Computed values

We ran PBEsol on ordered Ga0.2Al0.8As in Cm and found that its formation enthalpy is -0.41 eV/atom.

We ran PBEsol on Ba2NbO6Ti in Fm-3m and found that its formation enthalpy is -3.12 eV/atom.

When TaNbC2 in P-6 is calculated with r²SCAN (remark: doubtful: the cell's symmetry or starting geometry may have kept it from a lower structure), the formation enthalpy is -0.21 eV/atom.

When HfTi3N2 in Amm2 is calculated with PBEsol, the formation enthalpy is -1.44 eV/atom.

When HfNi3 in P6_3/mmc is calculated with RPBE (remark: doubtful: it includes the strain energy of another functional's geometry), the formation enthalpy is -0.49 eV/atom.

When CoCu3 in R-3m is calculated with MACE-MPA-0 (machine-learned potential), the formation enthalpy is 0.08 eV/atom.

We ran revPBE on Ni2GeSi in P21 (remark: doubtful: it includes the strain energy of another functional's geometry) and found that its formation enthalpy is -0.23 eV/atom.

When an atomically thin sheet of CuO3Si in Pmma (1-layer-thick film) is calculated with LDA (remark: not the ground state; doubtful: it includes the strain energy of another functional's geometry), the formation enthalpy is -1.96 eV/atom.

We ran AM05 on 4H-CSi (remark: doubtful: it includes the strain energy of another functional's geometry) and found that its formation enthalpy is -0.26 eV/atom. In experiments on it, the formation enthalpy is -66.6 kJ/mol, or -0.345 eV/atom (4H).

When ordered Al0.5In0.5P0.5As0.25Sb0.25 in Pmm2 is calculated with LDA, the formation enthalpy is -0.29 eV/atom.

When Ag3As in P6_3cm is calculated with PET-OMat-S (machine-learned potential), the formation enthalpy is 0.08 eV/atom.

We ran PBE on AlCuNi in P3m1 and found that its formation enthalpy is -0.15 eV/atom.

We ran PET-MAD-S 1.6 (machine-learned potential) on BN in F-43m and found that its formation enthalpy is -1.36 eV/atom. In experiments on it, the formation enthalpy is -266.8 kJ/mol (cubic (c-BN), 298 K, fluorine combustion calorimetry).

When PI3 in R-3 is calculated with PET-OMAD-S+D3(BJ) (machine-learned potential), the formation enthalpy is -0.47 eV/atom. In experiments on PI3 (P63), the formation enthalpy is -10.9 kcal/mol (298 K, relative to white phosphorus).

When AsKO3Zn4 in P-6m2 is calculated with SevenNet-0 (machine-learned potential), the formation enthalpy is -0.99 eV/atom.

When BrMoP in P6_3mc is calculated with r²SCAN+D3(BJ)-ATM, the formation enthalpy is -0.34 eV/atom.

When Se4SnZr in C2/m is calculated with r²SCAN+rVV10 (remark: doubtful: it includes the strain energy of another functional's geometry), the formation enthalpy is -0.94 eV/atom.

We ran PBEsol on Cu3InY4 in Im-3m and found that its formation enthalpy is -0.25 eV/atom.

We ran PBEsol on Ge2HfO8Sn in P2/m and found that its formation enthalpy is -2.19 eV/atom.

We ran RPBE on HfPtS2Te2 in Pm (remark: doubtful: it includes the strain energy of another functional's geometry) and found that its formation enthalpy is -0.62 eV/atom.

We ran LDA on C2Cs2Pt in P-3m1 (remark: doubtful: it includes the strain energy of another functional's geometry) and found that its formation enthalpy is -0.03 eV/atom.

We ran PET-OMat-S (machine-learned potential) on Ag3Cu3In2 in Pmm2 (remark: doubtful: it relaxed to a cell whose proportions differ from the given one's by over 8%) and found that its formation enthalpy is 0.15 eV/atom.

We ran PET-OMAD-S (machine-learned potential) on Al2RhRu in P4/mmm and found that its formation enthalpy is -0.90 eV/atom.

We ran rev-vdW-DF2 on an atomically thin sheet of ordered WS0.25Se1.75 in Cm (1-layer-thick film) and found that its formation enthalpy is -0.53 eV/atom.